GGA-PBEsol gives Fe$_5$Cu$_2$Ni in R-3m (keeping the Ru$_5$Cu$_2$Ni lattice) a net magnetic moment of 1.79 μB per atom.
SevenNet-l3i5 (machine-learned potential) predicts that KInI3 in R-3 has a formation energy of -1.01 eV per atom.
SG4 gives LaBi$_2$ in P4/nmm a density of states within about 0.2 eV of the Fermi level of 0.794 states/eV per atom.
GGA-PBEsol gives SrSbAsO$_6$ in P-31c an extinction coefficient at 193 nm of 0.219, a long-wavelength refractive index (mean over directions) of 1.878 and a birefringence (extraordinary less ordinary index) of -0.190.
HSE predicts that InGaMgS$_4$ in R3m has a mean electron effective mass of 0.21 electron masses.
r²SCAN predicts that La$_2$NiCdO$_6$ in R-3 has a hole mass (harmonic mean over directions) of 1.796 m_e.
PET-OMAD-S+D3(BJ) (machine-learned potential) predicts that Sr$_2$CaBr$_6$ in C2/m (-1.5% strain applied along the [001] axis) has an energy relative to the unstrained cell of 0.825 meV/atom and a uniaxial stress, positive in tension of -0.559 GPa.
PBEsol+DMFT gives Co$_3$CuInSn in P3m1 a largest lasting moment of a d shell in the paramagnet of 0.289 μB, a largest instantaneous moment of a d shell of 1.400 μB and a mass enhancement of the quasiparticles of 1.662.
LDA predicts that VBBiO in P4/nmm has a density of states within about 0.2 eV of the Fermi level of 0.502 states/eV per atom, a spin polarisation near the Fermi level of 36.12 % and a largest spin moment on one atom of 1.557 μB.
r²SCAN predicts that YScSn$_6$ in P4/mmm has a density of states within about 0.2 eV of the Fermi level of 0.544 states/eV per atom.
PET-OMat-S (machine-learned potential) gives CrNi$_2$Rh in P4/mmm (remark: without LO-TO splitting) a highest zone-center phonon frequency of 254 cm⁻¹.
r²SCAN predicts that Ta$_5$W in P-3m1 has a density of states within about 0.2 eV of the Fermi level of 1.095 states/eV per atom.
GGA-PBEsol predicts that Sr$_2$Sc$_2$O$_5$ in P4/mmm has a formation energy of -3.24 eV per atom.
LDA+U gives NaNCO in Cm (on the lattice of AgNCO) a mean electron effective mass of 0.67 electron masses.
GGA-PBEsol predicts that α-Ta2C in P-3m1 (+1.12% shear strain between [1-100] and [0001]) (remark: doubtful) has a mean Fermi velocity of 4.054 10⁵ m/s.
PET-OMat-S (machine-learned potential) gives HfCr$_4$Ga$_3$ in P4/mmm (remark: without LO-TO splitting) a highest zone-center phonon frequency of 238 cm⁻¹.